Computed values

According to r²SCAN, D019 Fe3Ga (ε_biax = -3% in the (0001) plane) has a net moment of 1.77 μB/atom. At the HSE06 level, Ba1 O3 Sn2 (C2/c) (pressure: 0.5 GPa) shows a lattice constant a of 5.688 Å, a lattice constant b of 10.81 Å, a lattice constant c of 8.103 Å, a density of 5.639 g/cm³, a mean distance to the nearest neighbour of 2.156 Å and a shortest distance from Sn to its first shell of neighbours of 2.045 Å. At the DD-PBE0 level, Al4 As3 Sb1 (I2_12_12_1) shows an onset of strong absorption (10 per μm) of 2.964 eV, a reflectance at 589 nm of 29.38 %, a refractive index at 589 nm of 3.367, an extinction coefficient at 589 nm of 0.040, a refractive index at 193 nm of 1.284 and an extinction coefficient at 193 nm of 2.702. According to HSE12s, S1 Se3 Ti1 Zr1 (Pm) (+1.5% axial strain in the [001] direction) has a computed band gap of 0.58 eV.